Calculated properties

MgCd₂S₂Se in Imm2, (100) surface, 10.4 Å film
functional: PBEsol
electron affinity: 4.19 eV

SrGeF6 in Fm-3m, (110) surface, 14.9 Å film
functional: PBEsol
electron affinity: 3.15 eV

Cd₃Hg₂Se₂Te₃ in Cm, (010) surface, 4.5 Å film
functional: HSE06
electron affinity: 3.52 eV

In₂Se in C2/m, (001) surface, 12.2 Å film
functional: r2SCAN
electron affinity: 3.85 eV

MgCdSSe in Cm, (010) surface, 10.4 Å film
functional: HISS
electron affinity: 3.46 eV

CaPb₄S₅ in Immm, (100) surface, 8.3 Å film
functional: PBEsol
electron affinity: 3.01 eV

ScAg₂InO₄ in P-3m1, (10-10) surface, 5.6 Å film
functional: r2SCAN
electron affinity: 4.26 eV

Na₂Li₂HfO₄ in C2/m, (001) surface, 6.1 Å film
functional: BEEF-vdW
electron affinity: 1.90 eV